## amorphous InGaZnO4, O atom (neighbours Ga at 1.84 Å (which has 4 O), Zn at 1.92 Å (3 O), Zn at 1.94 Å (5 O); 2.42 Å from the defect) at interstitial H (charge 0; as H on metal; nearest metals Zn at 1.7 Å, Zn at 2.0 Å, Ga at 2.7 Å, Zn at 2.9 Å and In at 3.2 Å)
LAK on r²SCAN geometries results
remark: a learned potential made the glass; this form is never the stable one in HSE06
site-projected s spin magnetisation (PAW sphere): 0.005 electrons
p-projected spin density integrated over the atomic PAW sphere: 0.137 electrons